DFT results

Task: estimate the PBE+D3(BJ) result for SnNbSe2Te2 in P2/m.
Answer: lattice constant a 6.118 Å, lattice constant b 3.674 Å, lattice constant c 7.057 Å, density 6.540 g/cm³, mean distance to the nearest neighbour 2.686 Å and β of the conventional cell 90.24 °